Compound & Symmetry & Method & Result \\
\hline
orthorhombic AlGa$_{2}$Ca$_{6}$ & Immm & r2SCAN & minimum Ga–Ga interatomic distance 2.56 Å; nearest-neighbour Ca–Ga distance 3.05 Å; nearest-neighbour Ga–Al distance 3.12 Å; nearest-neighbour Ca–Al distance 3.33 Å \\
monoclinic SrCs$_{2}$As$_{2}$O$_{7}$ & C2/c & r2SCAN & energy above hull (E$_{hull}$) 0.0 meV atom⁻¹; atomization energy per atom 4.46 eV atom⁻¹; theoretical density 4.52 g/cm^3 \\